Simulation summary

We ran HSE06@PBE on Zn3S2Se (space group P3m1) (+4.5% biaxial strain in the (0001) plane) and found that its theoretical smallest direct gap is 2.352 eV.
We ran DFT-PBE on B2 barium sulphide and found that its energy of formation is -1.89 eV/atom. As measured, BaS (Fm-3m) has a formation enthalpy of -111.2 kcal/mol (291 K).
When CoCuSi4 (space group R-3m, no. 166) is calculated with DFT-r2SCAN, the density of states within about 0.2 eV of the Fermi level is 0.254 states/eV per atom.
We ran DFT-r2SCAN on Ba2O6SnTi (space group Fm-3m, no. 225) and found that its energy of formation is -2.95 eV/atom.
When tetragonal zirconium oxide (under uniaxial strain of +0.5% in the [110] direction) is calculated with DFT-PBE, the lowest optical phonon at the zone centre (negative if imaginary) is 67.06 cm⁻¹.
We ran r2SCAN0 on C5PbSi4 (space group I-4m2, no. 119) and found that its theoretical smallest direct gap is 2.592 eV.
We ran DFT-r2SCAN on Al2B4N5P (space group Cm, no. 8) (under 1.5 GPa) and found that its density of states within about 0.4 eV of the Fermi level is 0.082 states/eV per atom.
We ran DFT-PBEsol on PbTiO3 (lead titanium oxide) (space group R3m, no. 160) (under uniaxial strain of +2% in the [0001] direction) and found that its lattice constant a is 5.544 Å, its lattice constant c is 7.035 Å, its density is 8.063 g/cm³, its mean distance to the nearest neighbour is 1.989 Å, its shortest distance from O to its first shell of neighbours is 1.862 Å and its longest distance from O to its first shell of neighbours is 2.131 Å. When unstrained PbTiO3 (P4mm) is measured, the density is 7.94 g/cm³.
When Al2B2N3As (space group Amm2) is calculated with DFT-PBE, the density is 3.163 g/cm³, the mean distance to the nearest neighbour is 1.636 Å, the lattice constant a is 2.899 Å, the lattice constant b is 7.439 Å, the lattice constant c is 9.374 Å and the mean distance from the As site to its 2 nearest neighbours is 2.196 Å.
When tetragonal perovskite NO2SrTa is calculated with PET-MAD-S 1.6 (machine-learned potential), the shear modulus (Hill average) is 122.2 GPa, the Young's modulus (Hill average) is 298.5 GPa, the energy relative to the C2/m structure is 34.25 meV/atom, the Poisson's ratio (Hill average) is 0.222, the longitudinal speed of sound in a polycrystal is 6.511 km/s and the transverse speed of sound in a polycrystal is 3.893 km/s.
We ran DFT-r2SCAN on Nb (space group Fm-3m) and found that its density of states within about 0.2 eV of the Fermi level is 1.352 states/eV per atom and its mean Fermi velocity is 5.359 10⁵ m/s.
When Ga2InO6Sc (space group R3, no. 146) is calculated with DFT (LDA), the mean electron mass is 0.31 m_e.
We ran MACE-MPA-0 (machine-learned potential) on TiTaAl4 (space group Imma) (remark: without LO-TO splitting) and found that its top optical phonon is 341 cm-1.
When KO4ScSi (space group P6_3, no. 173) (in the unit cell of KAlSiO4) is calculated with DFT-PBEsol, the hole mass (harmonic mean over directions) is 2.841 m_e.
When ordered Ge0.5Sn0.5F2 (space group P4/nmm, no. 129) is calculated with rev-vdW-DF2, the volume is 15.2 Å³/atom.
When CoNiSi4 (space group P4/mmm, no. 123) (under uniaxial strain of -1% in the [001] direction) is calculated with DFT-PBE (remark: without LO-TO splitting), the top optical phonon is 421 cm-1.